Computed values

r²SCAN predicts that a neutral missing oxygen atom (VO) in Ga₃Ge₂O₁₄Sr₃Ta (P321) (in the oxygen-rich limit) has an E_f of 3.46 eV.
r²SCAN gives a neutral missing oxygen atom (VO) in BaBeO₄Si (Cm) (in the oxygen-rich limit) an E_f of 6.38 eV.
r²SCAN predicts that a neutral missing oxygen atom (VO) in B₄Cs₂O₉Si (C2) (in the oxygen-rich limit) has an E_f of 5.62 eV.
r²SCAN predicts that a neutral missing copper atom (VCu) in AgCuGa₂Se₄ (I4̄) (in the copper-rich limit) has an E_f of 0.31 eV.
r²SCAN gives a neutral missing niobium atom (VNb) in Ga₂Nb₃ (P4/mbm) (in the niobium-rich limit) an E_f of 3.42 eV.
r²SCAN predicts that a neutral missing nitrogen atom (VN) in C₃N₂Zr₅ (R3̄m) (in the nitrogen-rich limit) has an E_f of 3.29 eV.
r²SCAN gives a neutral missing oxygen atom (VO) in GaIrO₆Sr₂ (C2/m) (in the oxygen-rich limit) an E_f of 3.32 eV.
PBEsol gives a neutral missing tin atom (VSn) in LaPd₆Sn₄ (P6̄m2) (in the tin-rich limit) an E_f of 2.23 eV.
r²SCAN+rVV10 predicts that a neutral missing aluminum atom (VAl) in Al₂AsBi (I4̄2d) (in the aluminum-rich limit) has an E_f of 2.83 eV.
r²SCAN gives a neutral missing oxygen atom (VO) in anti-ThCr2Si2-type BiLa₂O₂ (in the oxygen-rich limit) an E_f of 5.79 eV.
HSE06 predicts that a neutral missing oxygen atom (VO) in Ag₂AlGaO₄ (P3̄m1) (in the oxygen-rich limit) has an E_f of 3.90 eV.
r²SCAN gives a neutral In vacancy in La2InTe (P4/mmm) (In-rich) an E_f of 1.57 eV.
r²SCAN gives a neutral N vacancy in EuInN (P4/nmm) (N-rich) an E_f of 1.39 eV.
r²SCAN gives a neutral Sb vacancy in LaAuSb2 (P4/nmm) (Sb-rich) an E_f of 1.12 eV.
r²SCAN+U predicts that a neutral V vacancy in Ge2V2O7 (C2/c) (V-rich) has an E_f of 5.11 eV.
r²SCAN+rVV10 predicts that a neutral Te vacancy in InGeTe (R-3m) (Te-rich) has an E_f of 1.92 eV.
r²SCAN+rVV10 gives a neutral missing selenium atom (VSe) in HgSe₄SnTl₂ (I4̄2m) (in the selenium-rich limit) an E_f of 1.27 eV.
r²SCAN gives a neutral missing nitrogen atom (VN) in CaHf₄N₆ (C2/m) (in the nitrogen-rich limit) an E_f of 3.46 eV.
r²SCAN+rVV10 gives a neutral Se vacancy in InSe2 (C2/m) (Se-rich) an E_f of 0.53 eV.
r²SCAN+rVV10 gives a neutral Cd vacancy in Ba2CdAs2 (Cmc21) (Cd-rich) an E_f of 2.20 eV.
r²SCAN predicts that a neutral missing nitrogen atom (VN) in N₁₁Si₆Y₃ (P4bm) (in the nitrogen-rich limit) has an E_f of 4.94 eV.
r²SCAN gives a neutral W vacancy in WN2 (P6422) (W-rich) an E_f of 6.97 eV.
r²SCAN gives a neutral missing oxygen atom (VO) in BiMoO₄ (Pnna) (in the oxygen-rich limit) an E_f of 3.82 eV.
r²SCAN+rVV10 predicts that a neutral missing tellurium atom (VTe) in HgSe₂Te (C2/m) (in the tellurium-rich limit) has an E_f of 0.64 eV.
HSE06 predicts that a neutral O vacancy in Ag2ZrTeO6 (R-3) (O-rich) has an E_f of 2.49 eV.
PBEsol gives a neutral missing oxygen atom (VO) in perovskite LaNiO₃ (R3̄c) (in the oxygen-rich limit) an E_f of 2.17 eV.
r²SCAN+rVV10 predicts that a neutral missing bromine atom (VBr) in AuBr₅Cs₂ (I4mm) (in the bromine-rich limit) has an E_f of 0.83 eV.
r²SCAN predicts that a neutral missing aluminum atom (VAl) in Al₃CTa₅ (P6₃/mcm) (in the aluminum-rich limit) has an E_f of 2.62 eV.
r²SCAN+rVV10 gives a neutral missing selenium atom (VSe) in Na₂Se₃Zn₂ (C2/c) (in the selenium-rich limit) an E_f of 3.17 eV.
r²SCAN+rVV10 predicts that a neutral missing selenium atom (VSe) in AgCd₂GaS₂Se₂ (Cm) (in the selenium-rich limit) has an E_f of 1.31 eV.
r²SCAN+rVV10 predicts that a neutral missing sulfur atom (VS) in cadmium thioindate (I4̄) (in the sulfur-rich limit) has an E_f of 2.28 eV.
r²SCAN predicts that a neutral missing oxygen atom (VO) in Ca₂MgO₃ (P3̄m1) (in the oxygen-rich limit) has an E_f of 7.13 eV.